- alpha-quartz silica, H_i-F_i, charge -1, spin 1/2, about C1 symmetry, nucleus: O with 2 Si at 1.60 to 1.62 Å, 2.57 Å from the atom with the most spin, the lower in isotropic coupling's size of 2 such: r²SCAN on HSE06 geometries (remark: this charge is never the stable one; in a test radical the isotropic part was over 25% off the all-electron value) isotropic hyperfine interaction with the oxygen-17 nucleus -7.06 MHz, ¹⁷O axial hyperfine parameter b with A∥ = a + 2b -2.71 MHz
- monoclinic HfO2 [P21/c], Ti on Hf's site, charge +1, spin 1/2, about C1 symmetry, nucleus: O with 1 Ti at 2.07 Å and 2 Hf at 2.23 to 2.27 Å, with the most spin: PBEsol on HSE06 geometries isotropic hyperfine interaction with the oxygen-17 nucleus -19.5 MHz, ¹⁷O axial hyperfine parameter b with A∥ = a + 2b -72.0 MHz, eQV_zz/h at the ¹⁷O nucleus -6.92 MHz, N↑ − N↓ in the atom's Voronoi cell 0.494 electrons